Calculations on C11H12N4O3S (space group P-1, triclinic) with r²SCAN+rVV10 yield a Vzz(S) of -25.6 ×10²¹ V/m², an EFG asymmetry parameter η at the S site of 0.58, a S quadrupolar coupling constant CQ (absolute value) of 42.9 MHz and a highest nuclear quadrupole resonance frequency of sulfur of 22.6 MHz. Calculations on CsF6Rb2U (space group R3, rhombohedral) with r²SCAN+U yield a valence-band separation Ev1 − Ev2 within the VBM spin channel of 0.00 eV. With r²SCAN+U+rVV10, we obtain for TlBiVBr6 (space group P-31c) an effective mass of conduction electrons within the a–b plane of 2.1 m_e and an electron effective mass along the c axis of 2.1 m_e. Calculations on SnY5 (space group Cmmm, orthorhombic) with r²SCAN yield a DOS at the Fermi level (SOC included) of 0.97 per eV per atom. Calculations on BaInIrMg2 (space group P4/mmm, tetragonal) with r²SCAN yield an unscreened plasma energy of the conduction electrons of 3.05 eV, a lowest plasmon excitation energy of 10.23 eV, a percentage of solar radiation absorbed by an opaque slab of 59 %, a visible light transmission (VLT) through a 10 nm film of 28 %, a width of the energy range where the principal components of Re ε differ in sign of 0.00 eV and an average imaginary part of the interband relative permittivity (800–2500 nm) of 7.2. Calculations on FeMgO4Rh (space group P4_122, tetragonal) with r²SCAN+U yield an elastic stiffness C11 of 259 GPa, an elastic stiffness C12 of 126 GPa, an elastic stiffness C13 of 153 GPa, an elastic stiffness C33 of 246 GPa, an elastic stiffness C44 of 72.2 GPa and an elastic stiffness C66 of 41.9 GPa. With r²SCAN+U, we obtain for SrInPuCl6 (space group P-31c) a volume of 34.5 Å^3/atom. Calculations on YIrGe2 (space group Immm) with r²SCAN yield an imaginary dielectric function ε2 (interband only) at 0.5 eV of 44, an imaginary dielectric function ε2 (interband only) at 0.75 eV of 26, an imaginary dielectric function ε2 (interband only) at 1 eV of 23, an imaginary dielectric function ε2 (interband only) at 1.25 eV of 19, an imaginary dielectric function ε2 (interband only) at 1.5 eV of 15 and an imaginary dielectric function ε2 (interband only) at 2 eV of 14. With r²SCAN, we obtain for AlLaPt4Sc2 (space group R-3m, rhombohedral) a 450 nm reflectance of 41 %, a 550 nm reflectance of 65 %, a 633 nm reflectance of 68 % and a 650 nm reflectance of 67 %. With r²SCAN+rVV10 shifted to the HSE06 gap, we obtain for Sr3InAs3 (space group Pnma) a calculated absorption onset relative to the band gap of 0.08 eV, a threshold energy for direct absorption of 10 per micrometer of 2.40 eV, an α_direct at λ = 589 nm of 6.6 per μm and an ideal PCE at 0.5 μm absorber thickness (direct transitions only) of 30.1 %. With r²SCAN, we obtain for CuLaMg2S4 (space group Cmcm, orthorhombic) an effective mass of electrons along the crystallographic b axis of 0.47 m_e, a me*[100] of 0.52 m_e and an electron effective mass along the c axis of 0.66 m_e. With r²SCAN, we obtain for Rh2Ta5V (space group P-4m2, tetragonal) a 450 nm reflectance of 66 %, a 550 nm reflectance of 67 %, a 633 nm reflectance of 65 % and a 650 nm reflectance of 65 %. Calculations on fergusonite O4TaY (space group C2/c, monoclinic) with r²SCAN+SOC yield a spin-splitting energy ΔE (VB) of 0.00 meV, a linear spin-splitting coefficient for holes of 0.00 eV Å, a spin splitting of the conduction band of 0.00 meV and a conduction-band spin-splitting constant α of 0.00 eV Å. With r²SCAN+rVV10, we obtain for Br6In2PbZn (space group R-3, rhombohedral) a Br quadrupolar coupling constant CQ (absolute value) of 149 MHz and a highest nuclear quadrupole resonance frequency of bromine of 74.4 MHz. With r²SCAN, we obtain for AgCu2O4 (space group I41/a) an absorption cross section per unit volume of a small sphere in water from 400 to 700 nm of 17 μm²/μm³ and an absorption cross section per unit volume of a small sphere in water from 700 to 1350 nm of 5.0 μm²/μm³. With r²SCAN, we obtain for FrOH·H2O (space group Amm2, orthorhombic) a formation energy of -1.27 eV atom⁻¹.